DFT results

beta-BiI (C2/m), temperature: 300 by r²SCAN+rVV10 => maximum over directions of the lattice thermal conductivity (LTC) at room temperature using r²SCAN with a dispersion correction 1.9 W/(m K), average LTC at room temperature excluding isotope scattering, from r2SCAN Boltzmann transport calculations 0.94 W/(m K), τ$_{4ph}$⁻¹/τ$_{tot}$⁻¹ for heat-carrying modes (r2SCAN-BTE, T = 300 K) 15.0 %, r2SCAN BTE mean free path Λ$_{50}$ at 50% thermal conductivity accumulation at room temperature 15.2 nm, a-axis lattice thermal conductivity at room temperature (r2SCAN, phonon BTE) 0.48 W/(m K), BTE-calculated b-direction phonon thermal conductivity κ$_{ph}$ at room temperature in r2SCAN 1.94 W/(m K)